[r²SCAN+rVV10] C12H8CoCuN8O4 [C2/c]: C11 = 63.4 GPa, C12 = 46.2 GPa, C13 = 16.3 GPa, C22 = 53.2 GPa, C23 = 6.4 GPa, C33 = 16.4 GPa
[DFT-r2SCAN] CsSbBrF3 [P-1]: C45 = 0.1 GPa, C46 = -1.2 GPa, C56 = 1.2 GPa
[DFT-r2SCAN] Ti2NbRh2Al5 [P4/mbm]: C11 = 261 GPa, C12 = 106 GPa, C13 = 97.9 GPa, C33 = 289 GPa, C44 = 106 GPa, C66 = 78.5 GPa
[DFT-r2SCAN] Ba5Nb5O14 [P2/m]: C46 = 4.6 GPa
[r²SCAN+rVV10] MgZr4Te8 [C2/m]: C11 = 91.4 GPa, C12 = 24.6 GPa, C13 = 19.3 GPa, C22 = 90.5 GPa, C23 = 20.2 GPa, C33 = 57.8 GPa
[DFT-r2SCAN] Cu7Ag [P-1]: C44 = 64.0 GPa, C55 = 48.1 GPa, C66 = 56.9 GPa, C14 = -7.6 GPa, C15 = 21.0 GPa, C16 = 12.5 GPa
[DFT-r2SCAN] Ti2Ni2GaSb [I-42d]: C11 = 250 GPa, C12 = 90.7 GPa, C13 = 89.2 GPa, C33 = 246 GPa, C44 = 83.8 GPa, C66 = 84.5 GPa
[DFT-r2SCAN] LiCl·H2O [Cmcm]: C44 = 20.9 GPa, C55 = 19.0 GPa, C66 = 13.8 GPa
[DFT-r2SCAN] ScAl(BO3)2 [R-3]: C11 = 434 GPa, C12 = 140 GPa, C13 = 109 GPa, C33 = 271 GPa, C44 = 95.0 GPa, C14 = 26.5 GPa
[DFT-r2SCAN] Mo2RhIr [Pmm2]: C11 = 588 GPa, C12 = 171 GPa, C13 = 163 GPa, C22 = 584 GPa, C23 = 203 GPa, C33 = 539 GPa
[DFT-r2SCAN] Mg5Ag2Ga2 [C2/m]: C46 = 5.3 GPa
[DFT-r2SCAN] ordered AgGa2.5Al2.5 [C2/m] (remark: elastically unstable): C11 = 108 GPa, C12 = 67.1 GPa, C13 = 60.6 GPa, C22 = 83.6 GPa, C23 = 60.0 GPa, C33 = 68.1 GPa
[r²SCAN+rVV10] La4IrTeSe2 [P2/m]: C46 = 18.4 GPa
[r²SCAN+rVV10] C26H38CuN4O8 [P1]: C11 = 16.3 GPa, C12 = 11.9 GPa, C13 = 8.3 GPa, C22 = 29.5 GPa, C23 = 9.3 GPa, C33 = 29.2 GPa
[DFT-r2SCAN] In2Ga4Sn3 [C2/m]: C44 = 2.7 GPa, C55 = 15.1 GPa, C66 = 16.5 GPa, C15 = -9.1 GPa, C25 = -6.2 GPa, C35 = 8.0 GPa
[r²SCAN+rVV10] CdBiSb [P1]: C11 = 87.1 GPa, C12 = 44.6 GPa, C13 = 42.3 GPa, C22 = 76.9 GPa, C23 = 47.8 GPa, C33 = 80.6 GPa